Compound, System, Functional, Average distance from each atom to its closest neighbor [Å], Geometric thickness (center to center of the outermost atoms) [Å], Nearest-neighbor distance between a substituted site and the rest of the film [Å]
Zr2CuZn6, "(0001) film, about 11 Å thick (on the ordered crystal's own axes), with Ag for the outermost Zn", DFT-PBEsol, 2.565, 9.569, 2.565